TiCl4 adsorbed on a full inhibitor layer of acetylacetone (enol) (bound by Hacac → C5H7O2* + ½ H2; 2.5 per nm²), less one molecule per cell, on clean Ru(0001) surface (lateral cell area: 1.57 nm²) was studied in r2SCAN+rVV10, where its shortest adsorbate–surface Cl–Ru distance (Cl of the adsorbate, Ru of the surface) equals 2.42 Å, its closest Ti···O contact, Ti of the molecule to O of an inhibitor equals 2.00 Å, its vertical distance of the precursor's Ti above the undisturbed layer's highest heavy atom equals 1.1 Å and its Q_Bader(adsorbate) equals -0.31 e.